Simulation summary

LAK run on RuNiAl2 [P4/mmm, #123], under biaxial strain of +2% in the (110) plane, other dimensions fixed finished: density of states within about 0.2 eV of the Fermi level = 0.339 states/eV per atom, mean Fermi velocity = 5.367 10⁵ m/s
DFT-PBEsol run on Ti3VSi4 [Pmmm, #47] finished: density of states within about 0.2 eV of the Fermi level = 0.623 states/eV per atom
PET-MAD-S 1.6 (machine-learned potential) run on MoSTe [F-43m] finished: energy of formation = -0.65 eV per atom
DFT-PBEsol run on Rb2CaHfSe4 [C2/m, #12] finished: shortest distance from Rb to its first shell of neighbours = 3.339 Å, longest distance from Rb to its first shell of neighbours = 3.399 Å
DFT-PBE run on Al2NP [P3m1], on the lattice of Ga2NP finished: shear modulus (Hill average) = 52.52 GPa, Young's modulus (Hill average) = 131.4 GPa, elastic constant C11 = 147.4 GPa, elastic constant C12 = 60.92 GPa, elastic constant C13 = 42.54 GPa, elastic constant C33 = 210.4 GPa
PET-OMat-S (machine-learned potential) run on Ag2Ga [P-62m, #189] finished: energy of formation = -0.05 eV per atom
DFT (r2SCAN) run on ZrNb2MoN4 [Cm, #8], under biaxial strain of +3% in the (100) plane, other dimensions fixed finished: density of states within about 0.2 eV of the Fermi level = 0.247 states/eV per atom, energy relative to the unstrained cell = 34.72 meV/atom, mean in-plane stress, positive in tension = 16.12 GPa
r2SCAN+D3(BJ) run on ordered Sn0.25Ge0.75O2 [Cmmm, #65], ε_[001] = -1.5%, uniaxial finished: volume = 9.9 Å³ per atom
hybrid DFT (HSE06) run on β-moly disilicide finished: calculated band gap = 0.57 eV
DFT (LDA) run on La2GeBr2, 2D form finished: ionization potential = 4.82 eV
r2SCAN+D3(BJ) run on LiOH (anhydrous lithium hydroxide) [P4/nmm, #129] finished: static permittivity = 6.4
DFT (r2SCAN) run on SrAl2SnO6 [I-42m, #121] finished: mean electron mass = 0.37 electron masses